Calculations on TaSn3S6Se2 in Pm with rev-vdW-DF2 yield a mean distance from the Ta site to its 6 nearest neighbours of 2.527 Å. With r²SCAN+D3(BJ), we obtain for Ta2ReS3Se3 in Cm a mean distance from the Ta site to its 6 nearest neighbours of 2.500 Å.